Calculated properties

Formula	Symmetry	Functional	Result
CuVS<sub>2</sub>	P6<sub>3</sub>/mmc	DFT-r2SCAN	maximum sphere-projected spin moment 0.93 μB
Eu<sub>2</sub>Au<sub>3</sub>Al<sub>4</sub>Si<sub>2</sub>	Cmmm	DFT-r2SCAN	V/N 19.9 Å³/atom
Ta<sub>2</sub>V<sub>3</sub>Mo<sub>4</sub>	C2/m	DFT-r2SCAN	density of states at the Fermi energy including spin-orbit interaction 0.87 per eV per atom
Rh<sub>8</sub>Pt<sub>2</sub>Sn	C2/m	DFT-r2SCAN	⟨V<sub>Bader</sub>⟩(Rh) 14.2 Å^3; ⟨V<sub>Bader</sub>⟩(Pt) 15.9 Å^3; ⟨V<sub>Bader</sub>⟩(Sn) 13.7 Å^3